Computed values

* D03 TaW$_{3}$(1 1 0), slab thickness = 6.7 Å: DFT (PBE) work function 4.81 eV
* SnSTe, 2D sheet: RPBE+D3 work function 5.02 eV